Computed values

DFT-PBEsol gives a random distribution of silicon vacancies in tantalum disilicide in P6_222 (defect-to-lattice-site ratio 5.8:100, corresponding to 9% of the silicon positions) a minimum Ta–Ta nearest-neighbor distance of 3.10 Å, a d_min(Ta–Si) of 2.54 Å and a minimum Si–Si nearest-neighbor distance of 2.45 Å.

RPBE-D3//r²SCAN+rVV10 gives EtSH adsorbed on amorphous InGaZnO4 with 6.9 OH per nm² (undissociated, 0.86 molecules/nm²) (remark: not checked against measurements; one small patch, and a learned potential made the glass; the surface is metastable, as it has a lower form) an electronic adsorption energy ΔE_ads, exothermic negative of -0.63 eV.